{"formula": "Sn₄Mn₄La₃", "sg": "Immm", "xc": "r2SCAN meta-GGA", "lowest antisite pair formation energy [eV]": 1.63}
{"formula": "In₃ZnTi₄", "sg": "P4/mmm", "xc": "r2SCAN meta-GGA", "K_0 [GPa]": 103}
{"formula": "Ba2GeSb4S10", "sg": "P42/mbc", "xc": "r²SCAN+rVV10", "lowest exciton binding energy including phonon screening [eV]": 0.0225, "radius of the lowest excitonic state with phonon screening [Å]": 16.7, "relative reduction in binding energy of the lowest exciton (direct or indirect) due to ionic screening [%]": 72, "ħω_ph at 90% of cumulative ionic screening [meV]": 48}
{"formula": "ScHf3Si4", "sg": "Pmm2", "xc": "r2SCAN meta-GGA", "K_0 [GPa]": 146}